crystal & symmetry & system & theory & aluminum-27 nuclear quadrupole coupling eQV_zz/h [MHz] & N↑ − N↓ in the atom's Voronoi cell [electrons] \\
\hline
alpha-Al2O3 & R-3c & C on O's site next to Si on Al's site, charge +1, spin 1, about C1 symmetry, nucleus: Al with 5 O at 1.84 to 1.98 Å and 1 C at 2.00 Å, 2.0 Å from the atom with the most spin & r²SCAN on HSE06 geometries & -5.09 & 0.042 \\
wurtzite AlN & P63mc & Si on Al's site next to interstitial N, charge +1, spin 1/2, about Cs symmetry, nucleus: Al with 5 N at 1.85 to 2.20 Å, 2.2 Å from the atom with the most spin, mean of 2 alike & DD-PBE0 on HSE06 geometries & 12.3 & 0.018 \\